Computed values

Compound & Space group & System & Functional & Result \\
\hline
orthorhombic W2TaNbSi2 & No. 42 & - & PBEsol & electrical resistivity at 300 K 47.7 μΩ cm \\
tetragonal Ta2CO & No. 123 & - & PBEsol & minimum optical phonon frequency ω_min at the Γ point (imaginary modes negative) -142.4 cm-1 \\
orthorhombic AgCNS & Pnnm & -1% biaxial strain in the (001) plane & HSE06 & theoretical minimum direct band gap 3.516 eV \\
half-Heusler IrTiAs & - & - & r²SCAN & theoretical minimum direct band gap 1.122 eV \\